{"compound": "Hf₄AsN₄Br₂", "space_group": "R-3m, No. 166", "method": "r2SCAN+D4", "theoretical energy gap [eV]": 0.00}
{"compound": "AgCd₂InS₄", "space_group": "Cm, No. 8", "method": "HSE06 hybrid DFT", "theoretical energy gap [eV]": 1.26}
{"compound": "hexagonal ZnIn2S4", "space_group": "P-3m1", "lab value": "ZnIn2S4 (phase not stated): band gap = 2.99 eV (single crystal, 91 K)", "method": "HSE06 hybrid DFT", "theoretical energy gap [eV]": 1.01}
{"compound": "NaAl(CN2)2", "space_group": "C2/m", "method": "B3LYP", "theoretical energy gap [eV]": 5.26}
{"compound": "WSiP₃", "space_group": "P3m1, No. 156", "method": "HSE06 hybrid DFT", "theoretical energy gap [eV]": 0.74}
{"compound": "MgGaSiAs₃", "space_group": "P222₁, No. 17", "method": "r2SCAN+rVV10", "theoretical energy gap [eV]": 1.44}
{"compound": "LaAsSe", "space_group": "Pnma", "method": "r2SCAN meta-GGA", "theoretical energy gap [eV]": 0.00}
{"compound": "LiBC", "space_group": "R3m", "method": "HSE06 hybrid DFT", "theoretical energy gap [eV]": 2.21}
{"compound": "La₂Pt₂O₇", "space_group": "Fd-3m, No. 227", "method": "HSE06 hybrid DFT", "theoretical energy gap [eV]": 2.54}
{"compound": "LaMgZnNbN4", "space_group": "Cc", "method": "r2SCAN meta-GGA", "theoretical energy gap [eV]": 1.86}
{"compound": "LuGeAsTe₄", "space_group": "Pnma, No. 62", "method": "HSE06 hybrid DFT", "theoretical energy gap [eV]": 0.60}
{"compound": "ordered In₀.₅Al₀.₅F₂", "space_group": "Pmc2₁, No. 26", "method": "an optimally tuned hybrid with spin-orbit coupling", "theoretical energy gap [eV]": 4.52}